a crystalline HfNbN2 gate electrode on amorphous HfSiO4, with 4.5 O/nm² at the interface was studied in r2SCAN meta-GGA (remark: a learned potential made the glass; this method failed its lab check), where its effective metal work function equals 4.678 eV.
a crystalline Ti3ScC4 gate electrode on amorphous HfO2 was studied in r2SCAN meta-GGA (remark: a learned potential made the glass; this method failed its lab check), where its effective metal work function equals 3.508 eV.